DFT results

When EuSe2 [P4/nmm] (on the lattice of LaSe2) is calculated with WC, the DOS within ~0.2 eV of E_F is 1.647 states/eV per atom, the electron spin polarization in an energy window around E_F is 85.74 % and the largest local magnetic moment (spin contribution) is 6.502 μ_B.

When Ni3Sn intermetallic [I4/mmm] is calculated with OFR2, the DOS within ~0.2 eV of E_F is 0.646 states/eV per atom and the average v_F is 3.916 10⁵ m/s.

We ran vdW-DF-C09 on CrPd2Cu6 [C2/m] and found that its DOS within ~0.2 eV of E_F is 0.481 states/eV per atom, its electron spin polarization in an energy window around E_F is 26.82 % and its largest local magnetic moment (spin contribution) is 3.079 μ_B.

We ran GGA-PBEsol on NpSbTe [P4/nmm] and found that its DOS within ~0.2 eV of E_F is 2.682 states/eV per atom, its electron spin polarization in an energy window around E_F is 89.76 %, its modulus of rigidity (Hill average) is 37.70 GPa, its VRH Young's modulus is 95.96 GPa, its elastic tensor component C11 is 115.7 GPa and its elastic tensor component C12 is 81.75 GPa.